Calculated properties

| formula | system | theory | remark | cation–anion polar displacement along the film normal in cation plane 1 [angstrom] | cation–anion polar displacement along the film normal in cation plane 2 [angstrom] | cation–anion polar displacement along the film normal in cation plane 3 [angstrom] | cation–anion polar displacement along the film normal in cation plane 4 [angstrom] | cation–anion polar displacement along the film normal in cation plane 5 [angstrom] | cation–anion polar displacement along the film normal in cation plane 6 [angstrom] |
|---|---|---|---|---|---|---|---|---|---|
| polar tetragonal (P4mm) PbTiO$_{3}$(001) slab between the (001) faces of two short-circuited platinum electrodes | 13 cation planes thick, ending in PbO, fcc Pt strained to fit the film, abrupt single-domain model, planes counted from the interface that the polarization points away from | r²SCAN+rVV10 | not checked against measurements | 0.46 | 0.31 | 0.45 | 0.33 | 0.45 | 0.33 |
| wurtzite-phase Al$_{0.67}$Sc$_{0.33}$N(0001) layer between two platinum (111) contacts held at the same potential | 8 cation planes thick, ordered alloy with zigzag chains of the rarer cation, fcc Pt strained to fit the film, abrupt single-domain model, with 1/3 N added for each outermost cation at its top interface, polarized toward the top interface, planes counted from the interface that the polarization points away from | r²SCAN+rVV10 | not checked against measurements | 0.44 | 0.52 | 0.51 | 0.51 | 0.51 | 0.50 |
| ferroelectric Pca2_1 Hf$_{0.5}$Zr$_{0.5}$O$_{2}$(111) film sandwiched between Ru(0001) electrodes under short-circuit conditions | 6 cation planes thick, ordered alloy, hcp Ru strained to fit the film, abrupt single-domain model, polarization counted from cubic fluorite, with Si in place of all the outermost cations at its top interface, polarized away from the top interface, planes counted from the interface that the polarization points away from | r²SCAN+rVV10 | not checked against measurements; the film became distorted at an interface | 0.13 | 0.18 | 0.18 | 0.18 | 0.18 | 0.23 |